First-principles data

[r2SCAN-D4//ωB97X-D3(BJ)] gaseous RhO(OH)2⁻, singlet, anion of: dihydroxooxorhodium (remark: a ground state's spin is unsure): E_el(S = 1) − E_el(S = 0) = -0.02 eV
[B2GP-PLYP-D3(BJ)//ωB97X-D3(BJ)] gaseous MoCl(CO)4⁺, singlet, cation of: tetracarbonylchloromolybdenum (remark: a ground state's spin is unsure): E_el(S = 1) − E_el(S = 0) = 0.27 eV
[PBE0-D3(BJ)//ωB97X-D3(BJ)] gaseous ZrCl2(NH2)⁻, singlet, anion of: amidodichlorozirconium: E_el(S = 1) − E_el(S = 0) = 0.10 eV
[B2GP-PLYP-D3(BJ)//ωB97X-D3(BJ)] gaseous WOS, name: oxosulfidotungsten (remark: a ground state's spin is unsure): E_el(S = 1) − E_el(S = 0) = 0.04 eV
[r2SCAN-D4//ωB97X-D3(BJ)] gaseous HfF(NH3)⁺, singlet, cation of: amminefluorohafnium: E_el(S = 1) − E_el(S = 0) = 0.11 eV
[PBE0-D3(BJ)//ωB97X-D3(BJ)] gaseous Rh(CO)⁻, singlet, anion of: carbonylrhodium: E_el(S = 1) − E_el(S = 0) = 0.62 eV
[B2GP-PLYP-D3(BJ)//ωB97X-D3(BJ)] gaseous OsO2Cl⁺, singlet, cation of: chlorodioxoosmium: E_el(S = 1) − E_el(S = 0) = 0.62 eV
[r2SCAN-D4//ωB97X-D3(BJ)] gaseous BMe(AsH3), name: (arsine)(methyl)boron (remark: a ground state's spin is unsure): E_el(S = 1) − E_el(S = 0) = -0.18 eV
[B2GP-PLYP-D3(BJ)//ωB97X-D3(BJ)] gaseous Ir(dmae), name: (2-dimethylaminoethoxo)iridium: E_el(S = 1) − E_el(S = 0) = 0.40 eV
[ωB97M-V//ωB97X-D3(BJ)] gaseous ReO2Br, name: bromodioxorhenium: E_el(S = 1) − E_el(S = 0) = 0.33 eV
[B2GP-PLYP-D3(BJ)//ωB97X-D3(BJ)] gaseous Fe(chd)(CO)2, name: dicarbonyl(1,3-cyclohexadiene)iron (remark: the triplet is spin-contaminated, so the true gap may differ much; a ground state's spin is unsure): E_el(S = 1) − E_el(S = 0) = 1.36 eV
[r2SCAN-D4//ωB97X-D3(BJ)] gaseous CHI, name: iodomethylene (remark: a ground state's spin is unsure): E_el(S = 1) − E_el(S = 0) = -0.25 eV